[DFT-PBEsol] amorphous SiO2 surface with 4.1 OH groups per nm², band of the bend of OH bonded to Si (mixed with the motion of the slab's own bonds; the 3rd highest in wavenumber of 3 such; one mode per cell) at the reacting site before the step O-H* + SiMe3(NEt2) → O-SiMe2(NEt2)* + CH4, 1.5 nm² per periodic cell (remark: not checked against measurements; one small patch, and a learned potential made the glass; less sure, as it couples to atoms that were held; rough, from few k-points): infrared intensity (per cell, summed over both in-plane directions) = 360 km/mol